Calculated properties

Q: What does r²SCAN+rVV10 give for ordered Mg0.75Hg0.25Se (P-43m)?
A: The heat of formation is -1.14 eV per atom.

Task: estimate the GGA-PBEsol result for MoWCu2O8 (P-1).
Answer: heat of formation -1.56 eV per atom